Computed values

The (100) surface of RhTaO4 [I41md] was studied in r²SCAN+rVV10, where its VBM depth below vacuum equals 6.36 eV.
Within r²SCAN+rVV10, the (2 0 1) surface of monoclinic CsN3 (caesium azide) [C2/m] is found to have a VBM depth below vacuum of 4.46 eV.
the trigonal SrAlSiH (11-20) surface [P3m1] was studied in r²SCAN+rVV10, where its VBM depth below vacuum equals 4.15 eV.
the tetragonal AcAlN2 (0 0 1) surface [P4/nmm] was studied in r²SCAN+rVV10, where its VBM depth below vacuum equals 2.49 eV.